Simulation summary

| formula | symmetry | system | functional | (0/1-) CTL above the VBM [eV] | (0/1-) CTL below the CBM [eV] |
|---|---|---|---|---|---|
| Cu6Hg3As4S12 | R3 | N on S's site, site 9b at 0.11 0.34 0.72 | DD-RSH-CAM | 0.70 | 0.81 |